Calculated properties

Calculations on a defect pair of a P vacancy and Sn substituting for In (V_P–Sn_In) in zinc-blende InP (space group F4̄3m, no. 216) (charge +1, spin 1/2, about Cs symmetry, nucleus: P with 3 In at 2.56 to 2.57 Å and 1 Sn at 2.61 Å, 4.91 Å from the atom with the most spin, mean of 2 alike) with r²SCAN on HSE06 geometries (remark: this charge is never the stable one; the isotropic part lacks core polarization) yield an isotropic hfcc a(³¹P) of 130 MHz and a ³¹P anisotropic hyperfine coupling constant b (A∥ = a + 2b) of 15.5 MHz.

Calculations on Cu substituting for Ga (Cu_Ga) in cubic GaP (charge 0, spin 1, about C3v symmetry, nucleus: P with 4 Ga at 2.36 to 2.37 Å, 5.98 Å from the atom with the most spin, mean of 3 alike) with DD-PBE0 on HSE06 geometries (remark: sensitive to the k-mesh; the isotropic part lacks core polarization) yield an isotropic hfcc a(³¹P) of 5.24 MHz and a ³¹P anisotropic hyperfine coupling constant b (A∥ = a + 2b) of 4.29 MHz.